DFT results

Mo1 N1 Ti1 (P3m1) by SevenNet-l3i5 (machine-learned potential) (remark: without LO-TO splitting) => top optical phonon 542 cm⁻¹
Ga3 In1 S2 Se2 (P3m1) by LDA => calculated smallest direct gap 0.548 eV